Computed values

Formula  System  Method  Remark  Result
Σ7 (41-50)[0001] symmetric tilt grain boundary in hcp Zr  -  r²SCAN  this method missed its lab check; r2SCAN puts another bulk phase lower; a lower structure may exist; may depend on the cell's size; the boundary is a wide layer  grain-boundary energy, γ_GB 0.525 J m-2; volume expansion per unit grain boundary area 0.08 Å
layer of atomically adsorbed nitrogen on the Si termination of ZrSi2(021) (axis convention c < a < b)  surface cell area 0.92 nm²  harmonic free energies on r2SCAN+rVV10//rev-vdW-DF2  not checked against measurements; rough, and ignores reactions; a lower bound, as no denser layer was counted  equilibrium coverage at 200 °C and 10 Pa N2 18.6 per nm²; equilibrium coverage at 300 °C and 10 Pa N2 18.6 per nm²; equilibrium coverage at 400 °C and 10 Pa N2 18.6 per nm²
tetragonal (P4mm) PbTiO3(001) sandwiched between SrO-terminated SrRuO3(001) electrodes under short-circuit conditions  9 cation planes thick, ending in TiO2, cubic perovskite SrRuO3 strained to fit the film, abrupt single-domain model, polarity named as it started  PBEsol on r2SCAN+rVV10 geometries  the same calculation in HSE06 missed its lab check; the film is so thin that its interfaces distort its middle; the film lost most of its polarization as it relaxed; sensitive to spin  Φ_n (P pointing away from the interface) 0.51 eV; electron barrier height for polarization directed toward the interface 0.49 eV; hole barrier Φ_h at the interface with negative bound polarization charge 0.96 eV; hole barrier height for polarization directed toward the interface 0.99 eV
Rh–In pair (neutral atoms, isolated)  lowest electronic state found, classical scattering, repulsive part of the potential, vs. center-of-mass energy  scalar-relativistic MP2  not checked against measurements  diffusion cross-section Q⁽¹⁾ at E = 100 eV 5.22 Å²; diffusion cross-section Q⁽¹⁾ at E = 300 eV 3.38 Å²
bare Cu(111)  reaction [C5H4N]* + HfCl4 → Cl* + [C5H4N]HfCl3* at a full inhibitor layer of pyridine (bound by pyridine → C5H4N* + ½ H2; 4.7 per nm²), less one molecule per cell,, 1.48 nm² cell  r2SCAN+rVV10  not checked against measurements; from a constrained structure, not a true saddle  transition-state energy referenced to the reactants at infinite separation 0.49 eV; activation energy E_a referenced to the adsorbed state 1.22 eV
gas-phase reaction Ti(iPr)(NMe2)3 → TiH(NMe2)3 + propene  -  ωB97M(2)//PBE0-D3(BJ)  not checked against measurements  reaction enthalpy change, ΔH_rxn (298 K) 102.1 kJ mol⁻¹
interstitial oxygen in amorphous indium zinc oxide (In:Zn = 2:1)  at a site where it rests at charge 0 as a peroxide ion, with O bonded to Zn at 2.03 Å, In at 2.18 Å, Zn at 2.44 Å, and O bonded to Zn at 2.09 Å, In at 2.28 Å, In at 2.56 Å  r²SCAN  a learned potential made the glass; not checked against measurements, and a related check on crystals missed; a single hole may be bound too weakly; one site in one model  U_eff -0.56 eV
Co(CO)3 + NH3 → CoH(NH2)(CO)3 (gas phase, oxidative addition)  -  PW6B95-D3(BJ)//ωB97X-D3(BJ)  the same calculation in ωB97M-V missed its lab check on activation energies  enthalpy of activation at 298 K (doublet pathway, from separated reactants) 98.9 kJ mol⁻¹
polar orthorhombic (Pca21) ZrO2 with Nb on 6.25% of the cation sites and N on 3.12% of the anion sites  fully relaxed Zr30Nb2O62N2 supercell, one special quasi-random structure  r2SCAN+rVV10  -  effective coordination number of niobium 6.2; average bond length of Nb 2.052 Å; effective coordination number of zirconium 6.7; average bond length of Zr 2.147 Å; effective coordination number of oxygen 3.4; average bond length of O 2.140 Å
m-zirconia  substitutional Ti impurity at the Zr site (Ti_Zr), charge +1, spin 1/2, about C1 symmetry, nucleus: O with 3 Zr at 2.03 to 2.21 Å, 2.78 Å from the atom with the most spin  r2SCAN on HSE06 geometries  a lower, rearranged state exists  ¹⁷O nuclear quadrupole coupling e²Qq/h -1.33 MHz; ∫(ρ↑ − ρ↓) dV over the atom's Voronoi cell 0.049 electrons
a regular Si-Si bond with added 2 F near the interface of SiO2 on Si(001) (model 2)  1.9 Å into the Si from interface 1  r²SCAN  one site in one model; shallow levels aren't counted  charge state stable for all Fermi levels in the Si band gap 0.00 e
surface reaction MoO(NH2)Cl(ads) → MoO(NH2)(ads) + Cl(ads) on the Mo/N-terminated (001) plane of β-Mo2N  -  rev-vdW-DF2  this method puts whole depositions too far uphill  reaction energy E_rxn, non-interacting separate adsorbates -0.25 eV